Formula	Space group	System	measured	Functional	Remark	Surface energy per unit area [J/m^2]
trigonal ZrHf$_{2}$C$_{2}$N	#156	(11-20) face, thickness t = 9.8 Å	-	MS-B86bl	doubtful: it includes the strain energy of another functional's geometry	3.33
VNbO4	P2/c	(001) surface, 7.5 Å film	-	GGA-PBEsol	-	1.34
hexagonal magnesium monoxide	#186	(10-10) face, thickness t = 11.3 Å	MgO (Fm-3m): mean surface energy 1 J/m² (298 K, in vacuum or inert gas)	r²SCAN	-	1.66
orthorhombic Ag$_{5}$IrSc$_{6}$	#65	(0 1 0) face, thickness t = 7.1 Å	-	HSE06	doubtful: it includes the strain energy of another functional's geometry	1.19
monoclinic KHO	#14	(0 1 0) face, thickness t = 7.9 Å	-	r²SCAN	-	0.41
rhombohedral Zn$_{4}$CuAu$_{2}$	#166	(0001) face, thickness t = 6.8 Å	-	PET-OMat-S (machine-learned potential)	-	0.76
rhombohedral AgAsO$_{3}$	#148	(11-20) face, thickness t = 9.8 Å	-	GGA-PBEsol	-	0.49
orthorhombic Al$_{3}$Pd	#62	(1 0 0) face, thickness t = 13.4 Å	-	r²SCAN+D3(BJ)	-	1.78
rhombohedral Pt$_{6}$Y$_{2}$Si	#166	(0001) face, thickness t = 5.8 Å	-	mBEEF	doubtful: it includes the strain energy of another functional's geometry	0.94
tetragonal GaAg$_{2}$SrS$_{4}$	#121	(1 0 0) face, thickness t = 16.8 Å	-	MACE-MPA-0 (machine-learned potential)	-	0.29
monoclinic VSc$_{2}$C$_{2}$	#15	(0 1 0) face, thickness t = 4.8 Å	-	HSE06	doubtful: it includes the strain energy of another functional's geometry	2.18
tetragonal Zn$_{2}$AuMg	#119	(1 0 0) face, thickness t = 8.1 Å	-	GGA-PBEsol	-	1.05